Simulation summary

corundum (aluminum(III) oxide), carbon–vacancy complex (C_O–V_O), μ_tot(q = +1) = 1 μB, μ_tot(q = 0) = 0 μB, q = +1 in a metastable atomic configuration / r2SCAN / offset ΔQ of the potential energy curve minima for charge states +1 and 0 1.45 amu^½ Å / maximum atomic displacement between charge states +1 and 0 0.13 Å
rutile TiO2 (P42/mnm), Mn on Ti's site, net spin 4 μB at charge -1 and 5 μB at charge -2 / HSE06 (remark: depends on the cell's size) / offset ΔQ of the potential energy curve minima for charge states -1 and -2 2.79 amu^½ Å / maximum atomic displacement between charge states -1 and -2 0.18 Å
quartz (silicon(IV) oxide) (P3₂21), zirconium–zirconium complex (Zr_Si–Zr_Si), μ_tot(q = 0) = 0 μB, μ_tot(q = -1) = 1 μB, q = 0 in a metastable atomic configuration / r2SCAN (remark: the same atoms are lower as another defect; the pair isn't bound at some charges) / offset ΔQ of the potential energy curve minima for charge states 0 and -1 4.94 amu^½ Å / maximum atomic displacement between charge states 0 and -1 0.52 Å
monoclinic HfO2 (P21/c), interstitial H next to interstitial O, net spin 0 μB at charge +1 and 1 μB at charge 0, in a metastable form at charge 0 / HISS (remark: one charge is never the lowest (negative U)) / offset ΔQ of the potential energy curve minima for charge states +1 and 0 4.51 amu^½ Å / maximum atomic displacement between charge states +1 and 0 0.46 Å